| Compound | Space group | Functional | Formation energy per atom [eV/atom] |
|---|---|---|---|
| lanthanum cobalt indium telluride La4CoInTe | Cmcm, No. 63 | r²SCAN | -0.7 |
| Sc4GePTe2 | P2/m, No. 10 | r²SCAN | -1.4 |
| CaPb3Cl4F4 | P4mm, No. 99 | r²SCAN | -2.4 |
| Ni6ZnIn intermetallic | P4/mmm, No. 123 | r²SCAN | -0.1 |
| TiVCr | Imma | r²SCAN | 0.1 |
| WNiRh2 intermetallic | Pmmn, No. 59 | r²SCAN | -0.2 |
| Ca3Sn4 intermetallic | Immm, No. 71 | r²SCAN | -0.6 |
| Pd6Au5Al intermetallic | Cmmm, No. 65 | r²SCAN | -0.3 |
| BaMo3(BO3)4 | C2, No. 5 | r2SCAN+U | -2.5 |
| CaAu2In2 intermetallic | Pnma, No. 62 | r²SCAN | -0.6 |
| FeOTe | Pmma | r2SCAN+rVV10 | -0.8 |
| Y4AgAu2 intermetallic | R-3m, No. 166 | r²SCAN | -0.6 |
| ytterbium ruthenium osmium oxide Yb2RuOsO6 | C2/m, No. 12 | r²SCAN | -2.1 |
| La2Ni2Ga intermetallic | Immm, No. 71 | r²SCAN | -0.5 |
| barium lead chloride BaPb4Cl10 | R-3m, No. 166 | r2SCAN+rVV10 | -1.7 |
| platinum arsenide Pt2As | C2/m, No. 12 | r²SCAN | -0.2 |
| FrCmO2 | P6_3/mmc, No. 194 | r²SCAN | -2.6 |
| Rb2TcClF5 | I4mm | r²SCAN | -2.6 |
| Sr5Ga2Bi intermetallic | I4/mcm, No. 140 | r²SCAN | -0.6 |
| Ca8Mg intermetallic | I4/mmm, No. 139 | r²SCAN | 0.0 |
| hafnium titanium nitride HfTiN | Pmn2_1, No. 31 | r²SCAN | -1.4 |
| strontium aluminum protactinium oxide Sr2AlPaO6 | P2_1/c, No. 14 | r²SCAN | -3.5 |
| potassium cobalt neptunium sulfide KCoNp2S4 | Cmcm, No. 63 | r²SCAN | -1.7 |
| V3Zn3N | Fd-3m | r²SCAN | -0.5 |